Computed values

| Compound | Space group | Case | Functional | Remark | Result |
|---|---|---|---|---|---|
| Bi1 In2 P1 | P4̄m2, No. 115 | - | DFT (r2SCAN) | - | enthalpy of formation -0.14 eV per atom |
| As2 Ge1 Pb1 | I4̄2d, No. 122 | - | mBEEF | doubtful: it relaxed to a cell whose proportions differ from the given one's by over 8% | spectral reflectance at 589 nm 50.17 %; RI at 589 nm 3.731; optical constant k at λ = 589 nm 2.750; RI at 193 nm 0.955; optical constant k at λ = 193 nm 2.160 |
| Ag1 Al1 Mo8 Nb4 Ti2 | C2/m, No. 12 | -1.6% uniaxial strain along [100] | DFT (PBEsol) | - | average volume per atom 15.8 Å^3/atom |
| Al1 Pd1 Pt2 | P4/mmm, No. 123 | - | DFT (PBEsol) | - | average volume per atom 14.4 Å^3/atom |